DFT results

| crystal | case | theory | distance between the central Ga and the leaving As [angstrom] | imag. freq. (abs. value) [cm⁻¹] |
|---|---|---|---|---|
| first transition state (TS1) in the aqueous reaction of H2O with Ga(OH)2(H2O)-AsH2 (GaAs model cluster, Ga-As bond cleavage) | no further explicit waters, etchant at 1 mol/L, hydrolysis; at this point: 2 H transfers | B3LYP-D4/C-PCM | 2.456 | 1237 |